InGaZnO₄:Mn (R3m, 11.1% substitution on the Zn site, [Mn] = 1.4×10²¹ cm⁻³), host crystal with unmixed Ga and Zn layers at its undoped r2SCAN lattice constants, regularly spaced neutral dopants, without spin-orbit effects by HSE06 on r2SCAN geometries (remark: not checked against measurements) -> theoretical bandgap of the undoped material 2.995 eV, theoretical occupied–unoccupied gap of the doped cell on the sampled k-grid 1.546 eV